Calculated properties

crystal & space group & functional & result \\
\hline
intermetallic TiMnGa & P6$_{3}$/mmc & r²SCAN & electrons per atom (filled shells, Ti 3d) 2.9; band centre from the Fermi level (filled shells, Ti 3d) -1.56 eV; electrons per atom (filled shells, Mn 3d) 5.6; band centre from the Fermi level (filled shells, Mn 3d) -2.74 eV; electrons per atom (filled shells, Ga 4s) 1.3; band centre from the Fermi level (filled shells, Ga 4s) -7.01 eV \\
LaNiRhAl2 & P4/nmm & r²SCAN & volume 18.2 Å³ per atom \\
SrCoTeO$_{5}$ & C2/c & r²SCAN+U & electron density of states mass 0.48 m_e; effective density of conduction states at 300 K 8.4e+18 per cm³; distance to the next conduction band of its spin 1.16 eV; hole mass 18 m_e; hole density of states mass 14 m_e; effective density of valence states at 300 K 1.3e+21 per cm³ \\
intermetallic V$_{12}$Ga$_{3}$Sn & Pmmm & r²SCAN & states at the Fermi level 0.96 per eV per atom \\